DFT results

MeSH adsorbed on bare NiAl(110), coverage 1.08 per nm², intact by rev-vdW-DF2 → minimum S-Ni distance between adsorbate S and surface Ni 2.27 Å